HfNb2TaN4 in P3m1; MS0; calculated VBM–CBM gap 0.00 eV
Ca2ZnIn3 in Cm; HSE; near-Fermi-level density of states (DOS, window half-width ≈ 0.2 eV) 0.275 states/eV per atom